DFT results

| compound | space group | case | functional | remark | surface energy [J/m2] | experimental value |
|---|---|---|---|---|---|---|
| RuPdNiSi6 | I4mm | (100) surface, 5.9 Å film | GGA-PBEsol | doubtful: it includes the strain energy of another functional's geometry | 1.5 | - |
| RuCoPtNi | P4mm | (110) surface, 7.4 Å film | MACE-MPA-0 (machine-learned potential) | - | 2.3 | - |
| (11-20) Cs₂O surface | R-3m | thickness t = 6.4 Å | r²SCAN | doubtful: it includes the strain energy of another functional's geometry | 0.2 | - |
| CdZnO2 | Cm | (010) surface, 8.6 Å film | GGA-PBE | - | 0.7 | - |
| (001) ordered Mg₀.₅Zn₀.₅O surface | I4₁/amd | thickness t = 10.6 Å | SevenNet-l3i5 (machine-learned potential) | - | 0.7 | - |
| (110) B1 PbTe surface | - | thickness t = 4.6 Å | r²SCAN | doubtful: it includes the strain energy of another functional's geometry | 0.2 | - |
| (110) CsRbPt₃S₄ surface | Fmm2 | thickness t = 8.3 Å | GGA-PBEsol | - | 0.9 | - |
| (0001) alpha-Al₂O₃ surface | R-3c | thickness t = 8.7 Å | rigid-ion Morse (force field) | - | 2.7 | Al2O3 (R-3c): mean surface energy 1 J/m² (from equilibrium with liquid nickel, sessile drop) |
| (110) LaNiSi surface | I4₁md | thickness t = 4.4 Å | GGA-PBEsol | doubtful: it includes the strain energy of another functional's geometry | 1.3 | - |
| Na2LiRh3O6 | C2/m | (010) surface, 14.1 Å film | GGA-PBE | - | 1.6 | - |
| (10-10) wurtzite ZnSe surface | - | thickness t = 10.3 Å | GGA-PBEsol | - | 0.4 | ZnSe (F-43m): surface energy 0.6 J/m² ((110) face, fracture energy, fracture experiments) |
| (010) Os₂P₂NCl surface | Pc | thickness t = 16.8 Å | RPBE | doubtful: it includes the strain energy of another functional's geometry | -0.1 | - |